Simulation summary

* monoclinic β-Ga2O3 (C2/m) with 2.5% of the Ga atoms replaced by Ce (9.5×10²⁰ cm⁻³), periodic array of neutral dopants, site beside 6 O, at the undoped r2SCAN lattice, no spin-orbit coupling: TASK on r2SCAN geometries (remark: not checked against measurements; dopant states pin the Fermi level, so the carrier count is an estimate; the valence band edge is ill-defined) mean energy of the minority-spin Ce f level in the conduction band (above the valence band edge) 6.43 eV, bottom of the minority-spin Ce f level in the conduction band (above the valence band edge) 6.16 eV, top of the minority-spin Ce f level in the conduction band (above the valence band edge) 6.84 eV, filling of the minority-spin Ce f level in the conduction band 0.0 %, share on Ce of the minority-spin Ce f level in the conduction band 87 %
* β-Ga2O3 (C2/m) with Ce on 8.33% of the Ga sites (3.2×10²¹ cm⁻³), periodic array of neutral dopants, site beside 6 O, at the undoped r2SCAN lattice, no spin-orbit coupling: TASK on r2SCAN geometries (remark: not checked against measurements; dopant states pin the Fermi level, so the carrier count is an estimate; the valence band edge is ill-defined) mean energy of the minority-spin Ce f level in the conduction band (above the valence band edge) 6.62 eV, bottom of the minority-spin Ce f level in the conduction band (above the valence band edge) 6.25 eV, top of the minority-spin Ce f level in the conduction band (above the valence band edge) 7.54 eV, filling of the minority-spin Ce f level in the conduction band 0.0 %, share on Ce of the minority-spin Ce f level in the conduction band 89 %